First-principles data

crystal & case & method & remark & Al 2p3/2 binding energy shift with respect to Al bound to 3 C in gas-phase triethylaluminum [eV] \\
\hline
hydroxylated α-Al2O3(0001), with 15.3 bridging OH per nm² & Al atom (in C4H10AlO; bonded to O and C, and to 2 O of the surface) of the adsorbed product of the step O-AlEt2* + H2O2 → O-AlEt(OEt)* + H2O (earlier: AlEt3 monomer binds at O-H and loses Et as C2H6), coverage 0.73 per nm² & PBEsol ΔSCF on r2SCAN+rVV10 geometries & not checked against measurements; the product may have lower forms & -1.61 \\